DFT results

formula; space group; case; functional; remark; isotropic ¹⁷⁷Hf hyperfine coupling a [MHz]; axial ¹⁷⁷Hf hyperfine coupling b (A∥ = a + 2b) [MHz]
baddeleyite-type hafnium oxide; -; defect pair of a S-for-O substitution and an In-for-Hf substitution (S_{O}–In_{Hf}), charge 0, spin 1/2, on the O site with 3 Hf at a mean 2.08 Å, about C1 symmetry, nucleus: Hf with 7 O at 2.07 to 2.24 Å and 1 S at 2.82 Å, 2.82 Å from the atom with the most spin; DD-PBE0 on HSE06 geometries; "this charge is never the stable one; the isotropic part lacks core polarization"; -12.3; 0.36
ordered Hf0.5Zr0.5O2; Pc, No. 7; Y-for-Zr substitution (Y_{Zr}), polar orthorhombic phase, Hf and Zr in alternate (001) planes, charge 0, spin 1/2, about C1 symmetry, nucleus: Hf with 7 O at 2.05 to 2.21 Å, 2.16 Å from the atom with the most spin; r2SCAN on HSE06 geometries; "a lower, rearranged state exists; the isotropic part lacks core polarization"; -19.2; 0.58